Calculated properties

Within PBEsol on HSE06 geometries, Ga on Zr's site next to interstitial F in monoclinic ZrO2 (P21/c) (charge -1, spin 1/2, about C1 symmetry, nucleus: Zr with 8 O at 2.05 to 2.36 Å, 2.22 Å from the atom with the most spin) (remark: this charge is never the stable one) is found to have a ⁹¹Zr quadrupole coupling constant CQ of 23.2 MHz and an atomic spin population (Voronoi partitioning) of -0.012 electrons.
Within PBEsol on HSE06 geometries, Sr on Hf's site next to interstitial H in HfZrO4 (Pc) (polar orthorhombic phase, Hf and Zr in alternate (001) planes, charge 0, spin 1/2, about C1 symmetry, nucleus: Zr with 7 O at 2.02 to 2.29 Å, 4.02 Å from the atom with the most spin) (remark: this charge is never the stable one) is found to have a ⁹¹Zr quadrupole coupling constant CQ of 24.7 MHz and an atomic spin population (Voronoi partitioning) of 0.010 electrons.
Within PBEsol on HSE06 geometries, N on O's site in ZrSiO4 (I41/amd) (charge +3, spin 1, about C1 symmetry, nucleus: Zr with 8 O at 2.02 to 2.71 Å, 3.68 Å from the atom with the most spin) (remark: this charge is never the stable one; a lower, rearranged state exists) is found to have a ⁹¹Zr quadrupole coupling constant CQ of -49.3 MHz and an atomic spin population (Voronoi partitioning) of 0.009 electrons.
An O–Zr defect pair (O_i–Zr_Si) in low quartz (silica) (charge +1, spin 1/2, about C1 symmetry, nucleus: Zr with 6 O at 1.89 to 2.52 Å, part of the defect, 2.32 Å from the atom with the most spin) was studied in PBEsol on HSE06 geometries, where its ⁹¹Zr quadrupole coupling constant CQ equals -65.3 MHz and its atomic spin population (Voronoi partitioning) equals -0.004 electrons.